When the gas-phase dissociation MgCp(NHtBu) → Mg(NHtBu) + Cp is calculated with r2SCAN-D4//ωB97X-D3(BJ) (remark: not checked against measurements), the bond dissociation energy (BDE) at 0 K is 3.43 eV.

When the reaction CH2C* → CH2* + C* on Al-terminated D023-ZrAl3(110) is calculated with r2SCAN+rVV10//rev-vdW-DF2 (remark: not checked against measurements), the reaction energy with each species adsorbed separately is 0.05 eV.

We ran r²SCAN on an H atom (of a hydroxyl; nearest O at 0.979 and 2.22 Å; its O has Zn at 1.96 Å (which has 4 O), Zn at 2.06 Å (4 O), In at 2.24 Å (5 O)) at interstitial H (charge -1; as a hydroxyl; nearest metals Zn at 2.2 Å, In at 2.3 Å, In at 2.4 Å, In at 2.6 Å and Zn at 2.7 Å) in amorphous In-Zn oxide (In:Zn = 2:1) (remark: such values missed their lab check, which had only other elements; a learned potential made the glass; it may ionize in a larger cell; metals trap two of the electrons, and in HSE06 such forms are almost never as stable as charge +1; includes a lasting rearrangement of the glass) and found that its ²H QCC (C_Q) is 0.256 MHz and its asymmetry η_Q of the quadrupole coupling tensor is 0.08.

We ran DD-PBE0 on r2SCAN geometries on an extra Ru atom in hydrogenated amorphous silicon carbonitride (SiCN:H) with 21% H (mean over cells' lowest sites) (remark: not checked against measurements; the glass is a bond-switching model; charge or spin leaves the guest in some cells; the guest binds to a flaw of the glass in some cells; this method may prefer other sites; inside a band) and found that its E(2+/3+) - E_VBM is -0.48 eV.

We ran RPBE on a C dangling bond (backed by three Si) near the interface of SiO2 on the polar faces of 4H-SiC (0.8 Å into the 4H-SiC from interface 2, the C face, (000-1), of 4H-SiC against SiO2, total charge 0, reaction: C-H + H2O → C-OH + H2) (remark: one path at one site in one model; not checked against measurements) and found that its energy barrier from the initial state to the transition state is 6.19 eV, its barrier height for the reverse reaction is 3.80 eV and its reaction energy is 2.39 eV.

When wz-ZnO with Ce and compensating vacancies on 2.08% and 2.08% of the cation lattice sites, respectively (stress-free, single Zn46CeO48 special quasirandom structure, lowest-barrier path found without constraints for polarization reversal in 48 formula units) is calculated with LDA (remark: not checked against measurements), the polarization reversal barrier is 60.4 meV per formula unit.

We ran r2SCAN+rVV10 on a surface O atom (bonded to 2 Zr, and to Hf of the adsorbate; 0.3 Å below the adsorbate-free surface's top heavy atom) beside the adsorbed product of the step O-Hf(NEtMe)3* + H2O → O-Hf(NEtMe)2(OH)* + HNEtMe (earlier: Hf(NEtMe)4 binds at O-H and loses NEtMe as HNEtMe) on hydroxyl-covered monoclinic ZrO2(001) with a bridging OH density of 7.5 × 10¹⁴ cm⁻² (adsorption density 0.93 nm⁻²) (remark: the product may have lower forms) and found that its shortest O-Zr bond distance is 2.03 Å, its maximum O–Zr bond length is 2.11 Å and its distance from surface O to the bonded Hf atom of the adsorbate is 2.21 Å.

We ran optB88-vdW//rev-vdW-DF2 on the reaction SiH4* → SiH3* + H* on Si-terminated tetragonal WSi2(112) precovered with 8.0 Cl per nm² (1.24 nm² cell) (remark: the same calculation in rev-vdW-DF2 missed its lab check on clean surfaces' barriers; the layer has a lower arrangement that the search missed; the surface itself rearranges; counts from the reactant's rearranged layer; may include a further rebuilding of the surface) and found that its apparent activation barrier, referenced to the gas-phase reactant is 1.47 eV and its ΔΔE_TS (covered − clean, each vs. gas phase) is 1.20 eV.

We ran HSE06 ΔSCF on r2SCAN+rVV10 geometries on a surface Ge atom (bonded to 2 Ge and Si, and to O and Ru of the adsorbate; 2.7 Å below the adsorbate-free surface's top heavy atom) beside reacted RuO4 (split into ORu (on Ge and Si), 2 × O (on Ge and Si) and O (on Si)) on bare Si0.5Ge0.5(100), with buckled dimers (p(2×2)) (coverage 0.82 per nm²) (remark: its lab check passed, but had no case like this; one random arrangement of the alloy; a 3p hole stands in for the 3d one; other products may be lower) and found that its Ge 3d5/2 BE (vs. E_vac of the adsorbate-free surface, one-point calibration to experiment) is 34.55 eV and its Ge 3d5/2 binding energy shift relative to the substrate peak is 0.62 eV.

We ran binary-encounter-Bethe (BEB) theory on G0W0 levels//ωB97X-D3(BJ) on gaseous TaF5(PH3) (name: pentafluoro(phosphine)tantalum) (remark: not checked against measurements) and found that its total EI cross section (15 eV) is 0.266 Å², its total EI cross section (20 eV) is 2.64 Å², its total EI cross section (30 eV) is 7.04 Å², its total EI cross section (50 eV) is 11.4 Å², its total EI cross section (70 eV) is 13.2 Å² and its total EI cross section (100 eV) is 13.8 Å².

We ran PBE0-D3(BJ)/SMD//B3LYP-D4 on the aqueous cleavage of the Si-N bond of SiF3-N(SiH3)2 (a cluster model of silicon nitride) by H2O2 (keeping its O-O bond) (3 further explicit waters, etchant at 1 mol/L, a second alternative to the lowest path found, associative path) (remark: this method missed its lab check; ωB97M-V's Si-N barriers are far below those from measured etch rates) and found that its effective activation Gibbs energy at 25 °C (maximum rise above the lowest preceding minimum, reactants included) is 56.4 kJ/mol.

When an O atom (in OH; bonded to H, and to 4 Cu of the surface; one of 2 alike) of reacted H2O2 (split into 2 × OH (on Cu)) on Cu(100) (clean surface) (adsorption density 0.99 nm⁻²) is calculated with r2SCAN ΔSCF on r2SCAN+rVV10 geometries (remark: other products may be lower), the binding energy of the O 1s photoemission line (zero at the Fermi level, calibrated using one measured line) is 531.41 eV.